Calculated properties

compound  symmetry  case  theory  remark  result
indium interstitial in amorphous Si4O5N2  -  charge +3, Fermi level at mid-gap, mean over cells' lowest sites  PBEsol on r2SCAN geometries  not checked against measurements; a learned potential made the glass  solution energy (against bulk In) 5.78 eV; solution energy (against a free In atom) 3.06 eV
C96H54 model of a-C:H at 36 at% H  -  one H2 molecule, at one cell's lowest site, centred 2.8 Å from the nearest atom of the undisturbed glass, closest contact H to H 2.56 Å  PBE0-D3(BJ) on r2SCAN+rVV10 geometries  not checked against measurements; the glass is a bond-switching model  solution energy (from the free gas, negative if bound) -0.14 eV
tungsten  Im-3m, cubic  interstitial oxygen (O_i), most stable site, O next to 4 W, O taken from H2O with release of H2  r2SCAN+rVV10 on rescaled r2SCAN geometries  the same calculation in r2SCAN missed its lab check on heats of solution  solution energy (without zero-point energy) 3.29 eV; solution energy (with zero-point energy from r2SCAN) 3.11 eV
cobalt disilicide  Fm-3m, cubic  tantalum substituting for cobalt (TaCo), rich limits set by the pure elements or spontaneous vacancies, ignoring other compounds  DFT-r2SCAN  not checked against measurements  solution energy (Co-rich, Ta from bulk Ta) 2.91 eV; solution energy (Si-rich, Ta from bulk Ta) 1.68 eV
an extra Cu atom in amorphous Zr2Al2O7  -  charge +2, Fermi level at mid-gap, mean over cells' lowest sites  HSE06 on r2SCAN geometries  not checked against measurements; a learned potential made the glass; the glass settled further in some cells  solution energy (against a free Cu atom) -2.28 eV
interstitial metal impurity, Ru, in hydrogenated amorphous Si with 10 at.% H  -  charge +1, Fermi level at mid-gap, mean over cells' lowest sites  HSE06 on r2SCAN geometries  not checked against measurements; a learned potential made the glass; an electronic state is unsure; charge or spin leaves the guest in some cells; the glass settled further in some cells  solution energy (against a free Ru atom) -5.66 eV
zirconium mononitride  Fm-3m, cubic  platinum substituting for nitrogen (PtN)  DFT-r2SCAN  not checked against measurements  solution energy (against bulk Pt and N2) 5.68 eV
non-crystalline SiO2  -  one CO molecule, at one cell's lowest site, centred 3.34 Å from the nearest atom of the undisturbed glass, closest contact C to O 3.23 Å  rev-vdW-DF2 on r2SCAN+rVV10 geometries  not checked against measurements; a learned potential made the glass  solution energy (from the free gas, negative if bound) -0.33 eV